DFT results

RhNiCu3Al5 (P4mm, No. 99) by MACE-MPA-0 (machine-learned potential) → E_form -0.47 eV per atom
AuCu2GaS4 (I-42m, No. 121) by PBEsol+DMFT → highest long-lived on-site d-electron moment in the paramagnetic (PM) phase 0.018 μB, instantaneous d-shell moment (maximum over sites) 0.419 μB, effective mass enhancement 1.006
MgPd5Sn (P4/mmm, No. 123) by r2SCAN → theoretical density 9.453 g/cm³, mean nearest-neighbor separation 2.704 Å, lattice parameter along the a axis 3.990 Å, c-axis length 7.450 Å, average first-shell bond length around the Pd site 2.784 Å
C6Cl4S4 (P21/c, No. 14) by HSE06+D3(BJ) → E_form 0.12 eV per atom